Q: What does DFT (LDA) give for neutral Cd on the Ga site in CdGa2O4 spinel (28-atom supercell, referenced to the pure elements) (remark: doubtful: it includes the strain energy of another functional's geometry)?
A: The formation energy is 3.8 eV.

Q: What does MACE-MPA-0 (machine-learned potential) give for the neutral Ti vacancy (next to 2 C and 4 N) in CN2Ti3 in P21/m, monoclinic (24-atom supercell, referenced to the pure elements)?
A: The formation energy is 5.1 eV.

Task: estimate the PET-OMat-S (machine-learned potential) result for the neutral Sc vacancy in GaIn2O6Sc in R3, rhombohedral (40-atom supercell, referenced to the pure elements).
Answer: formation energy 13.0 eV

Task: estimate the DFT (LDA) result for the neutral Mo vacancy (site 2 of 2) in MoS2Se2W in Pm, monoclinic (24-atom supercell, referenced to the pure elements) (remark: doubtful: it includes the strain energy of another functional's geometry).
Answer: formation energy 5.7 eV

Task: estimate the DFT-PBE result for a neutral As vacancy in In2AsSb in R-3m (28-atom cell, from the pure elements).
Answer: formation energy 0.5 eV

When Ti (P63/mmc) is measured, the vacancy formation energy is 1.27 eV.
Q: What does GFN1-xTB (tight binding) give for the neutral vacancy in face-centered cubic Ti (27-atom supercell, referenced to the pure elements)?
A: The formation energy is 0.7 eV.

Q: What does rVV10 give for a neutral Pt vacancy in ZrPtSi2 in Pmc21 (32-atom cell, from the pure elements) (remark: doubtful: it includes the strain energy of another functional's geometry)?
A: The formation energy is 1.9 eV.

Q: What does MACE-MPA-0 (machine-learned potential) give for neutral Hf on the Pt site in HfPtSi2 in Pmn21, orthorhombic (32-atom supercell, referenced to the pure elements)?
A: The formation energy is 0.4 eV.